Computed values

## InSb2Se6 in P-31m, no. 162
r2SCAN+rVV10 results
G: 16 GPa
elastic modulus (E): 40 GPa

## KBaAlTe3 in Pnma, no. 62
r2SCAN+rVV10 results
G: 14 GPa
elastic modulus (E): 34 GPa

## perovskite SrBiO3
DFT-r2SCAN results
G: 56 GPa
elastic modulus (E): 145 GPa

## Sn5Sb6 in R-3m, no. 166
DFT-r2SCAN results
G: 17 GPa
elastic modulus (E): 46 GPa

## Rh2TlAs2 in I4/mmm, no. 139
DFT-r2SCAN results
G: 25 GPa
elastic modulus (E): 65 GPa

## LiBaAl3N4 in P42/m, no. 84
DFT-r2SCAN results
G: 96 GPa
elastic modulus (E): 233 GPa

## Ti2FeAl3 in R-3m
DFT-r2SCAN results
G: 100 GPa
elastic modulus (E): 236 GPa

## Ta8SbSe in Pmma
DFT-r2SCAN results
G: 37 GPa
elastic modulus (E): 93 GPa